DFT results

* aluminum monotelluride (Fm-3m): RPA@r2SCAN total energy with respect to the R3m structure 249.6 meV per atom
* wurtzite magnesium telluride: TM total energy with respect to the R3m structure -0.58 meV per atom
* AlSe (P63/mmc): MS2 (remark: doubtful: it includes the strain energy of another functional's geometry) total energy with respect to the R3m structure 425.1 meV per atom
* indium monoselenide (I4/mmm): PET-MAD-S 1.6 (machine-learned potential) (remark: doubtful: it includes the strain energy of another functional's geometry) total energy with respect to the R3m structure 73.80 meV per atom